{"compound": "initially adsorbate-free Cu(111) slab with N added at an areal density of 4.6 nm⁻²", "system": "recoil ejection of N from the surface, single trajectory, N bonded to 4 Cu atoms of the slab and 0.03 Å lower than the highest atom, given 5.551 eV of kinetic energy along the outward normal, 0.66 nm² supercell, T = 0 K", "method": "r²SCAN molecular dynamics", "kinetic energy of the N along the normal (at 6.31 fs) [eV]": 4.66, "kinetic energy of the N along the normal (at 13.8 fs) [eV]": 2.65, "kinetic energy of the N along the normal (at 24.16 fs) [eV]": 1.34, "kinetic energy of the N along the normal (at 35.41 fs) [eV]": 0.87, "kinetic energy of the N along the normal (at 51.41 fs) [eV]": 0.61, "kinetic energy of the N along the normal (at 71.06 fs) [eV]": 0.50}